Computed values

RuCo3Si8 [Fmmm] / DFT (LDA) / electronic density of states near the Fermi level (within about 0.4 eV) 0.443 states/eV per atom
Sr2Ni6Sn [C2/m] / SG4 / electronic density of states near the Fermi level (within about 0.4 eV) 1.133 states/eV per atom
Mo2CoNi [P4/mmm], neutral Mo vacancy (V_Mo), 32-atom supercell / DFT (r2SCAN) / electronic density of states near the Fermi level (within about 0.4 eV) 0.794 states/eV per atom / spin polarisation in the vicinity of the Fermi level 7.15 % / cell spin magnetic moment 7.298 μ_B / largest single-site spin moment (m_max) 1.378 μ_B
Fe5Ga2Al [I4/mmm] / DFT (r2SCAN) / electronic density of states near the Fermi level (within about 0.4 eV) 0.758 states/eV per atom / spin polarisation in the vicinity of the Fermi level -51.10 % / largest single-site spin moment (m_max) 2.628 μ_B
La4Pt3Ni [Pmm2] / BEEF-vdW / electronic density of states near the Fermi level (within about 0.4 eV) 0.781 states/eV per atom
Sr3NbTi2O9 [P-3m1], S on the O site (S_O) (next to 2 Ti), site fraction 1/27 / BLYP / electronic density of states near the Fermi level (within about 0.4 eV) 0.195 states/eV per atom
D88 Zr5Si3, Bi on the Zr site (Bi_Zr) (8-fold site), Bi doping level: 10% / rSCAN / electronic density of states near the Fermi level (within about 0.4 eV) 0.619 states/eV per atom
SrGa3Al4 [P4/mmm], Sn on the Al site (Sn_Al), site fraction 1/16 / DFT (r2SCAN) / electronic density of states near the Fermi level (within about 0.4 eV) 0.255 states/eV per atom
Zr3Ti3CoSe2 [P-62m], Cl on the Se site (Cl_Se), Cl doping level: 25% / r²SCAN+rVV10 / electronic density of states near the Fermi level (within about 0.4 eV) 0.717 states/eV per atom
Fe6AlGe [P-6m2] / OFR2 / electronic density of states near the Fermi level (within about 0.4 eV) 0.649 states/eV per atom / spin polarisation in the vicinity of the Fermi level -27.36 % / largest single-site spin moment (m_max) 2.324 μ_B
RuRhNiAl3 [P4mm], Pb on the Al site (Pb_Al) (next to 6 Al, 4 Ni and 4 Ru), Pb doping level: 8.33% / WC / electronic density of states near the Fermi level (within about 0.4 eV) 0.335 states/eV per atom
Ta2FeB2 [P4/mbm], Ga on the B site (Ga_B), site fraction 1/12 / HSE12 / electronic density of states near the Fermi level (within about 0.4 eV) 0.195 states/eV per atom / spin polarisation in the vicinity of the Fermi level -6.30 % / cell spin magnetic moment 14.19 μ_B / largest single-site spin moment (m_max) 2.997 μ_B
MgZrCo2 [Fm-3m] / MS1 / electronic density of states near the Fermi level (within about 0.4 eV) 0.394 states/eV per atom
Mn4VFeGe2N2 [I422] / LAK (remark: doubtful) / electronic density of states near the Fermi level (within about 0.4 eV) 0.594 states/eV per atom / spin polarisation in the vicinity of the Fermi level -31.66 %
Sr3Mg2Cd2La [I4mm] / OFR2 / electronic density of states near the Fermi level (within about 0.4 eV) 0.889 states/eV per atom
RuRh3 [Pm-3m], neutral Ru vacancy (V_Ru), 32-atom supercell / DFT (r2SCAN) / electronic density of states near the Fermi level (within about 0.4 eV) 1.161 states/eV per atom
CrRh2Sn [I4/mmm], Bi on the Sn site (Bi_Sn), site fraction 1/8 / rMS-RPBEl / electronic density of states near the Fermi level (within about 0.4 eV) 0.431 states/eV per atom / spin polarisation in the vicinity of the Fermi level 1.12 % / cell spin magnetic moment 0.213 μ_B / largest single-site spin moment (m_max) 3.023 μ_B
Ti7VC4 [R3m], Zr on the Ti site (Zr_Ti) (site 2 of 3), Zr doping level: 7.14% / HSE12s / electronic density of states near the Fermi level (within about 0.4 eV) 0.417 states/eV per atom
YPdSn [P31m], Pt on the Pd site (Pt_Pd) (next to 6 Sn and 3 Y), site fraction 1/9 / BLYP / electronic density of states near the Fermi level (within about 0.4 eV) 0.409 states/eV per atom
Ta4AlC3 MAX phase, Zr on the Al site (Zr_Al), Zr doping level: 12.5% / DFT (PBEsol) / electronic density of states near the Fermi level (within about 0.4 eV) 0.319 states/eV per atom
4Hc-tantalum diselenide, Hf on the Ta site (Hf_Ta) (site 1 of 2), site fraction 1/16 / vdW-DF-cx (remark: doubtful: the cells may differ in a second way, such as a distortion that only some of them made, so their differences needn't come from the stated change) / electronic density of states near the Fermi level (within about 0.4 eV) 0.623 states/eV per atom
YNi3AlB [P6/mmm] / DFT (PBEsol) / electronic density of states near the Fermi level (within about 0.4 eV) 0.607 states/eV per atom
YGaAl2 [P4/mmm], Pb on the Al site (Pb_Al), site fraction 1/16 / DFT (r2SCAN) / electronic density of states near the Fermi level (within about 0.4 eV) 0.336 states/eV per atom
TaNb5As3P3 [Imm2], neutral Nb vacancy (V_Nb) (site 2 of 5), 48-atom supercell / HSEsol / electronic density of states near the Fermi level (within about 0.4 eV) 0.260 states/eV per atom
NbTi5Si6 [Immm], neutral N interstitial (N_i), 24-atom supercell / HSE03 / electronic density of states near the Fermi level (within about 0.4 eV) 0.411 states/eV per atom
Mo2VO6 [P42/mnm] / r²SCAN+rVV10 / electronic density of states near the Fermi level (within about 0.4 eV) 0.401 states/eV per atom / spin polarisation in the vicinity of the Fermi level 27.11 % / largest single-site spin moment (m_max) 1.202 μ_B
Sc3Co2Si3 [Cmcm], Zn on the Si site (Zn_Si) (next to 3 Co, 5 Sc and 1 Si), site fraction 1/18 / hybrid DFT (HSE06) / electronic density of states near the Fermi level (within about 0.4 eV) 0.391 states/eV per atom
CoAu5InSn [Pm] / HISS / electronic density of states near the Fermi level (within about 0.4 eV) 0.244 states/eV per atom / spin polarisation in the vicinity of the Fermi level -2.56 % / largest single-site spin moment (m_max) 1.976 μ_B
Zr7C2N5 [C2/m] / hybrid DFT (HSE06) / electronic density of states near the Fermi level (within about 0.4 eV) 0.232 states/eV per atom
TiAg4 [C2/m], Sc on the Ti site (Sc_Ti), site fraction 1/6 / HLE17 / electronic density of states near the Fermi level (within about 0.4 eV) 0.750 states/eV per atom
TiMoCN [P63mc], neutral Mo-on-Ti antisite, 32-atom cell / DFT (LDA) / electronic density of states near the Fermi level (within about 0.4 eV) 0.687 states/eV per atom / cell spin magnetic moment 0.000 μ_B / largest single-site spin moment (m_max) 0.000 μ_B
Ta2TiO6 [P42/mnm] / DFT (PBEsol) / electronic density of states near the Fermi level (within about 0.4 eV) 0.526 states/eV per atom / spin polarisation in the vicinity of the Fermi level 10.48 % / largest single-site spin moment (m_max) 0.316 μ_B